MnFeGa2 (No. 47)
functional: r2SCAN meta-GGA
mean atomic volume: 13.5 Å3/atom

V2SiO6 (No. 12)
functional: r2SCAN+U
remark: the magnetic order is undecided
magnetic moment per atom: 0.22 μB per atom

Ti2NiPd (No. 25)
functional: r2SCAN meta-GGA
crystal density: 7.49 g/cm^3
energy above the lowest-energy combination of other phases: 70 meV per atom
cohesive energy (E_coh): 4.94 eV/atom
electronic DOS g(E_F): 0.93 per eV per atom

CdGaAsO (No. 3)
functional: r2SCAN+rVV10
magnetic moment per atom: 0.00 μB per atom

Fe2Ge2O3Cl8 (No. 147)
functional: r2SCAN+U+rVV10
mean atomic volume: 27.4 Å3/atom

Ba3RuP3 (No. 1)
functional: r2SCAN meta-GGA
crystal density: 5.14 g/cm^3
energy above the lowest-energy combination of other phases: 68 meV per atom
cohesive energy (E_coh): 4.36 eV/atom
electronic DOS g(E_F): 0.11 per eV per atom

CdBr2Cl3 (P-1), no spin
functional: r2SCAN+rVV10
crystal density: 3.72 g/cm^3
cohesive energy (E_coh): 2.09 eV/atom

Ti2Se5 (No. 11)
functional: r2SCAN meta-GGA
calculated bandgap energy: 0.20 eV

MnZrSe3 (No. 11)
functional: r2SCAN+rVV10
mean atomic volume: 23.4 Å3/atom

rutile-type VF2
functional: r2SCAN+U+rVV10
enthalpy of formation: -3.00 eV/atom

GeSb2Se5 (No. 11)
functional: HSE06+D3
calculated E_g (direct): 1.11 eV
crystal density: 5.58 g/cm^3

Y2ZnGeO6 (No. 88)
functional: r2SCAN meta-GGA
crystal density: 5.48 g/cm^3
energy above the lowest-energy combination of other phases: 35 meV per atom
cohesive energy (E_coh): 5.90 eV/atom

Hg2Te (P3m1)
functional: r2SCAN+rVV10
enthalpy of formation: -0.10 eV/atom

Cu3MnO4 (No. 12)
functional: r2SCAN+U
calculated bandgap energy: 0.96 eV

Mg4HfN4 (No. 58)
functional: r2SCAN meta-GGA
calculated bandgap energy: 2.09 eV

CmCoGa (No. 189)
functional: r2SCAN meta-GGA
enthalpy of formation: -0.30 eV/atom

YAuRu2O6 (P-1)
functional: r2SCAN meta-GGA
enthalpy of formation: -1.60 eV/atom

Sb2B4O8(C2O4) (No. 1)
functional: r2SCAN+rVV10
magnetic moment per atom: 0.00 μB per atom

AgNb2Br2F12 (No. 2)
functional: HSE06 hybrid DFT
calculated E_g (direct): 1.69 eV

GaSnSbSe5 (Pnma)
functional: r2SCAN+rVV10
magnetic moment per atom: 0.00 μB per atom

Rb2LiSc3S6 (No. 166)
functional: derived from the RPA on formation and cohesion (on r2SCAN's orbitals)
negative of the RPA specific enthalpy of formation: 4.562 kJ/g

Cu2VS2 (P-3m1)
functional: r2SCAN+rVV10
maximum magnetic moment on an individual atom: 2.42 μ_B
saturation magnetisation μ_0M_s: 0.00 T
E(lowest non-FM order) − E(FM): -14 meV per magnetic atom

MgSn2VO6 (R3), start: HSE06
functional: spin-polarised G₀W₀@HSE06
E(lowest unoccupied d) − E_CBM (G₀W₀/HSE06): 4.17 eV

VCo3Pd2 (P-62m), (10-10) surface
functional: r2SCAN meta-GGA
surface energy γ: 1.94 J/m2